First-principles data

r2SCAN+U shifted to the HSE06 gap predicts that BaCoP2O7 [P2_1/c, #14] has a refractive index at 589 nm (at 11° from c) of 1.67, a refractive index at 589 nm (along b) of 1.68 and a refractive index at 589 nm (at 12° from a) of 1.69.
r2SCAN meta-GGA gives TiIrPdCu [F-43m] a formation energy of -0.53 eV per atom.
r2SCAN shifted to the HSE06 gap predicts that Cd3SiO5 [P4/nmm, #129] has a calculated onset above band gap of 0.89 eV, an onset of direct absorption at 10 per μm of 3.99 eV, a direct absorption at 589 nm of 0.00 per μm and an efficiency of an ideal solar cell 0.5 μm thick by direct absorption of 1.9 %.
r2SCAN meta-GGA gives LaNi3Ga2 [P6/mmm, #191] a formation energy of -0.50 eV per atom.
HSE06 hybrid DFT gives BaCdB2O5 [C2, #5] a calculated band gap of 4.54 eV.
r2SCAN meta-GGA gives Ba6Si2Sb [Immm, #71] a nearest neighbours (Si–Si) of 2.45 Å, a nearest neighbours (Ba–Si) of 3.30 Å and a nearest neighbours (Ba–Sb) of 3.59 Å.
r2SCAN meta-GGA predicts that ordered CuIn1.5Ga4.5 [Immm, #71] has a plasma frequency of 6.53 eV, a rms Fermi velocity of 9.71 ×10⁵ m/s, a resistivity times mean free path of 11.9 ×10⁻¹⁶ Ω m², a lowest plasma frequency of 6.05 eV, a highest plasma frequency of 7.15 eV and a resistivity times mean free path along best axis of 10.4 ×10⁻¹⁶ Ω m².
r2SCAN meta-GGA gives NbPtZn [Immm, #71] a nearest neighbours (Pt–Zn) of 2.56 Å, a nearest neighbours (Zn–Zn) of 2.56 Å and a nearest neighbours (Nb–Nb) of 2.61 Å.
r2SCAN+rVV10 gives C2H2N8O3Pb [C2/c, #15] a quadrupole coupling size (H) of 0.251 MHz and a highest NQR line (H) of 0.197 MHz.
r2SCAN meta-GGA predicts that KNaTiO3 [C2/c, #15] has an elastic constant (C44) of 29.3 GPa, an elastic constant (C55) of 19.8 GPa, an elastic constant (C66) of 19.6 GPa, an elastic constant (C15) of -8.6 GPa, an elastic constant (C25) of -1.1 GPa and an elastic constant (C35) of -25.4 GPa.
r2SCAN meta-GGA predicts that Ni3PdPt12 [P4/mmm, #123] has a states at Fermi level with spin-orbit coupling of 1.35 per eV per atom.
r2SCAN meta-GGA predicts that Cu2Au2Sb [P4/mbm, #127] has a plasma frequency of 5.96 eV, a rms Fermi velocity of 8.57 ×10⁵ m/s, a resistivity times mean free path of 12.4 ×10⁻¹⁶ Ω m², a lowest plasma frequency of 5.43 eV, a highest plasma frequency of 6.21 eV and a resistivity times mean free path along best axis of 11.7 ×10⁻¹⁶ Ω m².
r2SCAN+rVV10 shifted to the HSE06 gap gives C12H12F6N2O4Si [P2_1/c, #14] a refractive index at long wavelengths of 1.66, an electronic permittivity of 2.76, a refractive index at 589 nm of 1.69, a birefringence at long wavelengths of 0.172, a birefringence at 589 nm of 0.182 and a Abbe number of 28.
r2SCAN meta-GGA predicts that FrLa3F10 [Fm-3m, #225] has a mean electron effective mass of 5.80 electron masses.
r2SCAN meta-GGA gives Sc2CoAl4Ge2 [I4/mmm, #139] a field gradient Vzz (Ge) of 0.70 ×10²¹ V/m², a field gradient's asymmetry (Ge) of 0.00, a quadrupole coupling size (Ge) of 3.31 MHz and a highest NQR line (Ge) of 0.552 MHz.
r2SCAN+U+rVV10 shifted to the HSE06 gap gives CsTi(C2O4)2·5H2O [P21/m] a refractive index at long wavelengths of 1.65, an electronic permittivity of 2.74, a refractive index at 589 nm of 1.69, a birefringence at long wavelengths of 0.291, a birefringence at 589 nm of 0.342 and a Abbe number of 20.